compound & symmetry & theory & result \\
\hline
La3OsCl3 & P21/m & r2SCAN+rVV10 & N(E_F) with SOC 0.12 per eV per atom; binding energy per atom relative to free atoms (SOC included) 5.26 eV/atom \\
VRh4Pt2 & C2/m & r2SCAN & N(E_F) with SOC 0.92 per eV per atom; binding energy per atom relative to free atoms (SOC included) 5.42 eV/atom \\
La6SbP2Se3 & C2/m & r2SCAN+rVV10 & N(E_F) with SOC 0.39 per eV per atom \\
Cs3HfF8 & I-42m & r2SCAN & N(E_F) with SOC 0.86 per eV per atom \\
NiAu3As8 & R-3 & r2SCAN & N(E_F) with SOC 0.42 per eV per atom \\
RhPt2 & Immm & r2SCAN & N(E_F) with SOC 1.27 per eV per atom; binding energy per atom relative to free atoms (SOC included) 5.21 eV/atom \\
Sc2SbSe & Pmma & r2SCAN & N(E_F) with SOC 0.45 per eV per atom \\
MnAu5Al2 & Pbam & r2SCAN & N(E_F) with SOC 0.23 per eV per atom \\
Zr2FeIr & P4/mmm & r2SCAN & N(E_F) with SOC 0.64 per eV per atom; binding energy per atom relative to free atoms (SOC included) 6.06 eV/atom \\
LaAgAuAl2 & I-4m2 & r2SCAN & N(E_F) with SOC 0.53 per eV per atom \\
Hf4InGeC2 & P-6m2 & r2SCAN & N(E_F) with SOC 0.35 per eV per atom \\
W3RhB3 & Cmcm & r2SCAN & N(E_F) with SOC 0.40 per eV per atom; binding energy per atom relative to free atoms (SOC included) 7.00 eV/atom \\
SrBiRhO6 & P-31c & r2SCAN & N(E_F) with SOC 0.28 per eV per atom \\
Ti6ZnBi2 & P-62m & r2SCAN & N(E_F) with SOC 0.62 per eV per atom \\
Ta5WMo6 & Immm & r2SCAN & N(E_F) with SOC 0.47 per eV per atom \\
AgAl2Te4 & P-42m & r2SCAN+rVV10 & N(E_F) with SOC 0.43 per eV per atom \\
GaSnO2 & R-3m & r2SCAN & N(E_F) with SOC 0.10 per eV per atom \\
Ba3Ag2Au4 & C2/m & r2SCAN & N(E_F) with SOC 0.33 per eV per atom \\
PtCu2Au & P4/mmm & r2SCAN & N(E_F) with SOC 0.28 per eV per atom \\
Pd2PtAu & P4/mmm & r2SCAN & N(E_F) with SOC 1.31 per eV per atom \\
NbMnAu2 & P4/mmm & r2SCAN & N(E_F) with SOC 0.56 per eV per atom \\
Sr2Ir3Ge & R-3m & r2SCAN & N(E_F) with SOC 0.83 per eV per atom \\
Ti3Ir3Ge2Si & P-62m & r2SCAN & N(E_F) with SOC 0.74 per eV per atom \\
Ca3Ag8Sn & R3m & r2SCAN & N(E_F) with SOC 0.31 per eV per atom \\